Calculated properties

Compound; System; Functional; Quadrupole coupling eQVzz/h of ²³Na [MHz]; Net spin on the atom (in its Voronoi cell) [electrons]
periclase (magnesia); Na atom occupying a Mg lattice site adjacent to a Ti atom occupying a Mg lattice site (NaMg–TiMg), charge -1, spin 1, about C2v symmetry, nucleus: Na with 6 O at 2.21 to 2.23 Å, part of the defect, 2.96 Å from the atom with the most spin; DD-PBE0 on HSE06 geometries; 0.39; 0.003